Compound; Space group; Theory; Result
Ca₃Mg₂Al₄; C2/m, #12; DFT (r2SCAN); "elastic constant (C44) 36.3 GPa; elastic constant (C55) 32.0 GPa; elastic constant (C66) 45.3 GPa; elastic constant (C15) -9.8 GPa; elastic constant (C25) -1.2 GPa; elastic constant (C35) -11.1 GPa"
MgCu5; C2/m; DFT (r2SCAN); "elastic constant (C11) 194 GPa; elastic constant (C12) 113 GPa; elastic constant (C13) 73.7 GPa; elastic constant (C22) 156 GPa; elastic constant (C23) 111 GPa; elastic constant (C33) 180 GPa"
Zr₃Cu₄Ga₄; Immm, #71; DFT (r2SCAN); "elastic constant (C44) 65.3 GPa; elastic constant (C55) 77.2 GPa; elastic constant (C66) 108 GPa"
VCoNiPt; Pmmm, #47; DFT (r2SCAN); "elastic constant (C11) 308 GPa; elastic constant (C12) 166 GPa; elastic constant (C13) 144 GPa; elastic constant (C22) 311 GPa; elastic constant (C23) 142 GPa; elastic constant (C33) 345 GPa"